| Crystal | Symmetry | Theory | Remark | Lowest q = 0 optical phonon frequency ν_opt (minus sign if imaginary) [1/cm] |
|---|---|---|---|---|
| MoSeTe | P63mc | PET-OMat-S+D3(BJ) (machine-learned potential) | - | 28.15 |
| ordered BiBr0.5I2.5 | Cm | PET-OMat-S+D3(BJ) (machine-learned potential) | - | 32.34 |
| Fe2CoNi | Pmma | MEAM (force field) | doubtful: it relaxed to a cell whose proportions differ from the given one's by over 8% | 132.1 |
| InGa5P6 | Cm | MACE-MPA-0 (machine-learned potential) | - | 74.63 |
| Ga2CO | P3m1 | SevenNet-l3i5 (machine-learned potential) | - | 109.9 |
| ordered AlAs0.2Sb0.8 | R3m | PBEsol | - | 37.27 |
| SrFI | P4/nmm | SevenNet-0+D3(BJ) (machine-learned potential) | - | 54.93 |
| AgCu | P3m1 | PET-OMat-S (machine-learned potential) | - | 50.80 |
| ordered SnSe0.75S1.25 | Cm | PET-OMat-S+D3(BJ) (machine-learned potential) | - | 67.95 |
| SnPtS4 | Imma | SevenNet-0 (machine-learned potential) | - | 39.91 |
| Fe3CoNi3 | Imm2 | MEAM (force field) | - | 86.02 |
| ordered Cd0.8Hg0.2Te | I-4 | Stillinger-Weber (force field) | - | 63.84 |